Co4 Mg1 Zr1 (F-43m) by rVV10 → D(E) averaged from about 0.4 eV below to about 0.4 eV above E_F 1.209 states/eV per atom, DOS spin polarization near E_F -43.80 %, G_H 61.57 GPa, aggregate Young's modulus Y (VRH) 162.4 GPa, C11 214.5 GPa, C12 117.4 GPa